Simulation summary

MnNa$_2$F$_5$ (P4/mmm, #123) | r²SCAN+U | net magnetization: 0.00 μB per atom
TiCuF$_6$ (P$\bar{1}$, #2) | r²SCAN+U | net magnetization: 0.00 μB per atom